1. amorphous In-Ga-Zn oxide (In:Ga:Zn = 2:2:1), In atom (bonded to 6 O at 2.10 to 2.50 Å), defect-free, quenched sample 3: DFT-r2SCAN (remark: such values missed their lab check, which had only other elements; a learned potential made the glass) quadrupole coupling C_Q of ¹¹⁵In -255 MHz, field-gradient asymmetry η 0.35
2. a-InGaZnO₄ obtained at a quenching rate of 270 K ps⁻¹, In atom (bonded to 5 O at 2.10 to 2.23 Å), defect-free, quenched sample 4: DFT-r2SCAN (remark: such values missed their lab check, which had only other elements; a learned potential made the glass) quadrupole coupling C_Q of ¹¹⁵In -64 MHz, field-gradient asymmetry η 0.41
3. amorphous In-Zn oxide (In:Zn = 2:1), In atom (bonded to 6 O at 2.06 to 2.51 Å), defect-free, quenched sample 1: LAK on r²SCAN geometries (remark: such values missed their lab check, which had only other elements; a learned potential made the glass; the sign means little, as η is near 1) quadrupole coupling C_Q of ¹¹⁵In 191 MHz
4. amorphous In-Ga-Zn oxide (In:Ga:Zn = 4:1:1), In atom (bonded to 5 O at 2.07 to 2.23 Å), defect-free, quenched sample 4: HSE06 on r²SCAN geometries (remark: such values missed their lab check, which had only other elements; a learned potential made the glass) quadrupole coupling C_Q of ¹¹⁵In 363 MHz
5. amorphous InGaO_x (In/Ga = 3/1), In atom (bonded to 6 O at 2.07 to 2.35 Å), defect-free, quenched sample 4: DFT-r2SCAN (remark: such values missed their lab check, which had only other elements; a learned potential made the glass) quadrupole coupling C_Q of ¹¹⁵In 68 MHz, field-gradient asymmetry η 0.84
6. amorphous In-Ga-Zn oxide (In:Ga:Zn = 4:2:3), In atom (bonded to 5 O at 2.01 to 2.23 Å), defect-free, quenched sample 4: r²SCAN with semicore states (remark: such values missed their lab check, which had only other elements; a learned potential made the glass) quadrupole coupling C_Q of ¹¹⁵In -247 MHz
7. amorphous phase of In-Ga-Zn-O with 5:1:3 cation stoichiometry, In atom (bonded to 5 O; 2.70 Å from the defect) at an O vacancy (charge 0; the missing O was bonded to 3 In and 1 Zn; nearest metals In at 1.7 Å, In at 1.9 Å, Zn at 2.2 Å, In at 2.7 Å and In at 3.5 Å): HSE06 on r²SCAN geometries (remark: such values missed their lab check, which had only other elements; a learned potential made the glass) quadrupole coupling C_Q of ¹¹⁵In 58 MHz
8. amorphous phase of In-Ga-Zn-O with 2:3:1 cation stoichiometry, In atom (bonded to 5 O; 3.86 Å from the defect) at an O vacancy holding two H (charge +2; as one H on metal and a hydroxyl; the missing O was bonded to 1 In and 2 Ga; nearest metals Ga at 2.0 Å, In at 2.0 Å, Ga at 2.5 Å, Zn at 3.5 Å and Ga at 3.5 Å): HSE06 on r²SCAN geometries (remark: such values missed their lab check, which had only other elements; a learned potential made the glass) quadrupole coupling C_Q of ¹¹⁵In 220 MHz